First-principles data

ordered Ge0.5Si0.5O2 (F-43m)
functional: HSE06
theoretical Eg^dir: 6.049 eV

Ta3VO10 (Pm)
functional: PBEsol
theoretical Eg^dir: 1.638 eV

Ba2ZrTiO6 (P4mm), -3% (110) biaxial strain, out-of-plane dimension fixed
functional: HSEsol
theoretical Eg^dir: 4.094 eV

Ge2SiN4 (Cc), -3% (010) biaxial strain
functional: optB86b-vdW
theoretical Eg^dir: 2.789 eV